crystal, functional, separation work [J/m²], shortest interfacial contact distance [angstrom], interface dipole barrier [eV]
I-42d CuBS2(110) on R-3m Sr2NBr(10-14), r2SCAN+rVV10, 0.662, 1.77, 1.29